Calculated properties

We ran GGA-PBEsol on CsBa2AsBr2 [P-6m2] (biaxial ε_∥ = +1.5%, (0001) plane) and found that its energy difference ΔE with respect to the unstrained lattice is 2.502 meV per atom and its mean in-plane stress (negative in compression) is 0.688 GPa.